tetragonal SrZrO3: calculated and measured properties

Lattice constant c
- calculated, r²SCAN: 8.358 Å
- calculated, GGA-PBEsol: 8.332 Å
- calculated, HSE: 8.334 Å
- calculated, GGA-PBE: 8.397 Å
- measured: 8.295 Å (tetragonal, high-temperature form, above 900 C)

Lattice constant a
- calculated, GGA-PBE: 5.81 Å
- calculated, HSE: 5.769 Å
- calculated, r²SCAN: 5.771 Å
- calculated, GGA-PBEsol: 5.744 Å
- measured: 5.85 Å (tetragonal, high-temperature form, above 900 C)

Density
- calculated, GGA-PBE: 5.316 g/cm³
- calculated, HSE: 5.432 g/cm³
- calculated, r²SCAN: 5.41 g/cm³
- calculated, GGA-PBEsol: 5.481 g/cm³
- measured: 5.3 g/cm³ (tetragonal perovskite, 1173 K, theoretical density)